Computed values

Calculations on defect chalcopyrite HgAl<sub>2</sub>Se<sub>4</sub> with HSE06 yield a calculated least direct gap of 2.41 eV and a calculated band gap with spin-orbit coupling of 2.28 eV.
Calculations on cubic ZnGa<sub>2</sub>S<sub>4</sub> (space group Fd-3m, no. 227) with r2SCAN, of the electrons alone, at long wavelengths yield a refractive index of 2.640 and a birefringence of 0.000.
Calculations on Hg2W9O27 (space group Cm) with HSE06 yield a volume of 14.4 Å³ per atom.
Calculations on a Heusler Co<sub>2</sub>TiGe(211) slab with r²SCAN yield a surface energy of 2.48 J/m².
Calculations on monoclinic Cs<sub>2</sub>KLi<sub>2</sub>I<sub>5</sub> (space group C2/m, no. 12) with HSE06 yield a calculated band gap of 4.82 eV.
With r2SCAN+rVV10, we obtain for the (001) surface of MgSb2S4 (space group Pnma) an ionization potential of 6.12 eV.
Calculations on trigonal Mg<sub>2</sub>Ti<sub>3</sub> (space group P-3m1, no. 164) with r²SCAN yield an energy of formation of 0.09 eV per atom.
With r²SCAN, we obtain for rhombohedral Zn<sub>3</sub>InN<sub>3</sub> (space group R3m, no. 160) a density of 6.54 g/cm³, an energy above competing phases of 40 meV/atom, a cohesive energy of 3.03 eV/atom and a states at Fermi level of 0.00 per eV per atom.
With r2SCAN+rVV10, we obtain for Ag2Hg2GeO5 (space group P21) a net moment of 0.00 μB per atom.
Calculations on orthorhombic Ca<sub>3</sub>Sn (space group Pnma, no. 62) with r²SCAN yield an energy of formation of -0.53 eV per atom.
Calculations on monoclinic Be<sub>2</sub>Sc<sub>2</sub>CO<sub>3</sub> (space group P2<sub>1</sub>, no. 4) with r²SCAN yield a density of 3.57 g/cm³, an energy above competing phases of 129 meV/atom and a cohesive energy of 6.41 eV/atom.
With r²SCAN, we obtain for a cubic Ti<sub>3</sub>MnFe<sub>2</sub>N(111) slab (space group Fd-3m, no. 227) a surface energy of 2.14 J/m².
Calculations on monoclinic CuPtS<sub>2</sub> (space group P2/m, no. 10) with r2SCAN+rVV10 yield a density of 7.67 g/cm³, an energy above competing phases of 74 meV/atom, a cohesive energy of 4.43 eV/atom and a states at Fermi level of 0.11 per eV per atom.
With r²SCAN, we obtain for a rhombohedral BeCrN<sub>2</sub>(11-20) slab (space group R3m, no. 160) (no spin) a surface energy of 2.98 J/m².
With HSE06, we obtain for monoclinic (CH<sub>3</sub>Cl)<sub>2</sub>(Cl<sub>2</sub>) (space group P2<sub>1</sub>/c, no. 14) a calculated band gap of 4.53 eV.
Calculations on a tetragonal La<sub>8</sub>Ir<sub>5</sub>Cu(211) slab (space group I-4, no. 82) with r²SCAN yield a surface energy of 0.92 J/m².